## CH3C(O)2CHC(CH2)O* + O* -> CH3C(O)2CHC(CH)O* + OH* on Ir (100)
rev-vdW-DF2 results
r(C···H) of the scissile bond in the transition structure: 1.52 Å
transition-state H–O distance for the bond being formed: 1.19 Å
modulus of the imaginary harmonic frequency of the transition structure on a rigid slab: 1414 cm-1
Bader charge on the adsorbate in the transition state (net): -1.95 e
ZPE correction to the forward barrier: -0.17 eV

## m-HfO2, missing O atom paired with Sr on the Hf site, energetically preferred configuration in each charge state
r²SCAN results
remark: not checked against measurements
lowest principal value of the force dipole tensor at defect charge q = -2, Fermi level at the top of the valence band (positive when it dilates the crystal): 6.9 eV
second-largest principal value of the elastic dipole tensor Pij at q = -2 with the Fermi level at the valence band edge (positive sign for expansion): 13.3 eV
largest principal value of the elastic dipole tensor in charge state -2 with the Fermi level at the VBM (positive for lattice expansion): 23.0 eV

## (111) surface of CaF2, ligand transfer F* + TiCl4 → Cl* + TiFCl3, which hands Cl to a top Ca atom (originally bonded to 7 F), simulation cell with a 1.52 nm² cross-section parallel to the surface
r²SCAN+rVV10 results
remark: this method missed its lab check on barriers; a higher saddle may lie on the way
barrier height measured from the adsorbed state: 0.59 eV
transition-state energy relative to the separated reactants: -0.56 eV
activation energy of the reverse reaction, measured from the adsorbed products: 0.99 eV

## w-AlN, Zr on the Al site paired with C on the N site, Q = -1, S = 1/2, point group ~Cs
DD-PBE0 on HSE06 geometries results
total aluminum spin population: 0.26 electrons
total carbon spin population: 0.03 electrons
total nitrogen spin population: 0.23 electrons
total zirconium spin population: 0.48 electrons